Relaxed structures from a DFT study of CHC adsorbed on Si-terminated NbSi2(10-12) precovered with 11.7 Si per nm²

They can include metastable forms and reference structures, such as a clean host or a free molecule. Learned potentials proposed many of the starting structures, and made any amorphous part.

A slab (C2HNb27Si78), relaxed in rev-vdW-DF2 with the first 45 atoms held:
108
Lattice="14.3393 0 0 -4.658 10.7008 0 0 0 25" pbc="T T F"
Si 10.837 1.617 6
Si 6.56 2.243 6.037
Si -0.275 5.184 6
Si 9.787 5.81 6.037
Si 2.952 8.751 6
Si -1.325 9.377 6.037
Si 13.782 0.504 6.487
Si 2.67 4.071 6.487
Si 5.897 7.638 6.487
Nb 8.364 0.541 6.881
Si 4.105 1.081 6.863
Nb 11.592 4.108 6.881
Si 7.332 4.648 6.863
Nb 0.479 7.674 6.881
Si 10.559 8.215 6.863
Nb 0.284 2.986 7.313
Nb 3.511 6.553 7.313
Nb 6.738 10.12 7.313
Nb 1.702 0.082 7.744
Nb 4.929 3.648 7.744
Nb 8.156 7.215 7.744
Si 9.119 3.031 7.763
Si -1.993 6.598 7.763
Si 1.234 10.165 7.763
Si 12.238 1.901 8.138
Si 1.126 5.468 8.138
Si 4.353 9.035 8.138
Si 6.803 2.023 8.588
Si 2.526 2.649 8.626
Si 10.03 5.59 8.588
Si 5.753 6.216 8.626
Si -1.082 9.157 8.588
Si 8.981 9.783 8.626
Si 9.748 0.911 9.076
Si -1.364 4.478 9.076
Si 1.863 8.045 9.076
Nb 4.331 0.947 9.47
Si 0.071 1.487 9.451
Nb 7.558 4.514 9.47
Si 3.298 5.054 9.451
Nb 10.785 8.081 9.47
Si 6.525 8.621 9.451
Nb 10.589 3.393 9.901
Nb -0.523 6.96 9.901
Nb 2.704 10.526 9.901
Nb 12.001 0.496 10.333
Si 5.088 3.427 10.298
Si 8.304 7.019 10.343
Nb 4.1 7.635 10.344
Si -2.809 10.545 10.326
Nb 0.882 4.054 10.357
Si 8.205 2.286 10.706
Si 11.419 5.855 10.739
Si 0.318 9.425 10.711
Si 2.779 2.421 11.047
Si 12.843 3.021 11.161
Si 5.984 5.991 11.186
Si 1.737 6.643 11.16
Si 9.224 9.57 11.151
Si 4.938 10.186 11.232
Si 5.771 1.29 11.622
Si 8.977 4.913 11.673
Si -2.165 8.439 11.685
Nb 0.305 1.354 12.044
Si 10.373 1.866 12.035
Nb 3.527 4.902 12.023
Si -0.74 5.499 12.133
Nb 6.724 8.484 12.106
Si 2.527 9.013 12.101
Nb 3.382 0.242 12.396
Nb 6.581 3.777 12.386
Nb 9.762 7.409 12.504
Si 12.107 0.191 12.93
Nb 7.968 0.899 12.932
Si 4.376 7.339 12.904
Nb 0.05 8.029 12.936
Nb 11.196 4.395 12.972
Si 4.362 2.649 13.155
Si 1.846 3.008 13.256
Si 7.422 6.222 13.276
Si 1.408 5.606 13.381
Si -3.654 9.832 13.396
Si -0.831 3.219 13.575
Si 8.861 3.287 13.617
Si 1.098 10.307 13.586
Si -2.179 6.742 13.757
Si 4.833 9.547 13.898
Si 8.235 8.884 14.342
Si 10.279 1.03 14.39
Si 4.306 5.542 14.549
Si 13.812 0.623 14.551
Si 6.574 2.679 14.699
Si 9.981 6.274 14.71
Si -1.626 9.695 14.682
Si 4.135 1.131 15.069
Si 11.551 2.841 15.225
Si 6.553 5.046 15.167
Si 1.342 7.304 15.207
C 1.528 5.362 15.342
Si 3.76 7.892 15.278
Si 2.635 2.956 15.577
Si 0.44 3.759 15.584
Si 6.517 0.528 15.711
Si 9.702 4.197 15.651
C 2.938 4.853 15.722
Si -1.02 7.67 15.683
Si 13.348 2.04 16.537
H 3.223 5.126 16.755

A slab (C2HNb27Si78), relaxed in rev-vdW-DF2 with the first 45 atoms held:
108
Lattice="14.3393 0 0 -4.658 10.7008 0 0 0 25" pbc="T T F"
Si 10.837 1.617 6
Si 6.56 2.243 6.037
Si -0.275 5.184 6
Si 9.787 5.81 6.037
Si 2.952 8.751 6
Si -1.325 9.377 6.037
Si 13.782 0.504 6.487
Si 2.67 4.071 6.487
Si 5.897 7.638 6.487
Nb 8.364 0.541 6.881
Si 4.105 1.081 6.863
Nb 11.592 4.108 6.881
Si 7.332 4.648 6.863
Nb 0.479 7.674 6.881
Si 10.559 8.215 6.863
Nb 0.284 2.986 7.313
Nb 3.511 6.553 7.313
Nb 6.738 10.12 7.313
Nb 1.702 0.082 7.744
Nb 4.929 3.648 7.744
Nb 8.156 7.215 7.744
Si 9.119 3.031 7.763
Si -1.993 6.598 7.763
Si 1.234 10.165 7.763
Si 12.238 1.901 8.138
Si 1.126 5.468 8.138
Si 4.353 9.035 8.138
Si 6.803 2.023 8.588
Si 2.526 2.649 8.626
Si 10.03 5.59 8.588
Si 5.753 6.216 8.626
Si -1.082 9.157 8.588
Si 8.981 9.783 8.626
Si 9.748 0.911 9.076
Si -1.364 4.478 9.076
Si 1.863 8.045 9.076
Nb 4.331 0.947 9.47
Si 0.071 1.487 9.451
Nb 7.558 4.514 9.47
Si 3.298 5.054 9.451
Nb 10.785 8.081 9.47
Si 6.525 8.621 9.451
Nb 10.589 3.393 9.901
Nb -0.523 6.96 9.901
Nb 2.704 10.526 9.901
Nb 12.003 0.492 10.317
Si 5.08 3.429 10.305
Si 8.319 7.011 10.346
Nb 4.095 7.627 10.349
Si -2.807 10.54 10.331
Nb 0.88 4.055 10.363
Si 8.191 2.285 10.729
Si 11.449 5.836 10.739
Si 0.334 9.423 10.673
Si 2.748 2.382 11.133
Si 12.829 3.02 11.196
Si 5.951 5.979 11.175
Si 1.725 6.611 11.163
Si 9.224 9.544 11.155
Si 4.932 10.194 11.216
Si 5.807 1.265 11.617
Si 8.993 4.897 11.704
Si -2.186 8.423 11.657
Si 10.369 1.87 11.963
Nb 0.264 1.316 12.053
Nb 3.504 4.904 12.122
Si -0.737 5.489 12.098
Nb 6.728 8.511 12.053
Si 2.527 9.03 12.072
Nb 3.421 0.192 12.398
Nb 6.566 3.777 12.446
Nb 9.809 7.375 12.5
Nb 0.03 8.033 12.847
Si 12.086 0.222 12.906
Si 4.447 7.346 12.929
Nb 7.996 0.87 12.955
Si 1.352 3.493 12.982
Nb 11.242 4.357 12.952
Si 4.342 2.591 13.109
Si 7.417 6.266 13.207
Si -3.606 9.787 13.363
Si 1.496 6.011 13.575
Si 1.082 10.309 13.64
Si -0.914 3.056 13.736
Si 8.828 3.318 13.698
Si -2.199 6.726 13.742
Si 4.92 9.591 13.84
Si 8.279 8.789 14.236
Si 10.351 1.217 14.329
Si 13.83 0.484 14.556
Si 4.036 5.668 14.71
Si -1.692 9.711 14.738
Si 6.583 2.647 14.794
Si 2.852 3.527 14.977
Si 9.448 6.512 14.972
Si 1.402 8.019 15.016
Si 3.969 1.22 15.083
Si 6.241 4.926 15.078
C 7.407 6.346 15.089
Si 11.575 2.992 15.358
Si 0.52 4.311 15.355
Si 3.788 8.005 15.381
Si -0.942 7.644 15.625
Si 9.689 4.295 15.657
C 7.979 7.535 15.714
Si 6.327 0.516 15.8
Si -0.627 2.29 16.243
H 7.798 7.813 16.756
